Compound	Space group	Functional	Efficiency of a flat lens's zone at 633 nm [%]
Sr4Cu2O7	P21/c	Meep, on r²SCAN+rVV10 with the gap of HSE06	79.6